DFT results

According to r2SCAN with a full core hole, an O atom (neighbours Zn at 1.97 Å (which has 4 O), Zn at 2.03 Å (4 O), In at 2.11 Å (6 O), In at 2.19 Å (6 O)) in InGaZnO4 with an amorphous structure (quenched structure 1, no defects, broadening of 1 eV, energy axis shifted so the ZnO peak matches experiment) (remark: such values missed their lab check; a learned potential made the glass) has a photon energy at which the O K-edge absorption cross section first reaches 0.25 Mb of 531.56 eV, an O K-edge XAS intensity-weighted average energy (IWAE, 528–548 eV) of 538.67 eV, an O K-edge XAS peak position (1st of 3 peaks) of 533.8 eV, an E_peak (O K-edge XAS, 2nd of 3 peaks) of 539.0 eV and an energy of the 3rd of 3 absorption maxima at the oxygen K edge of 542.3 eV.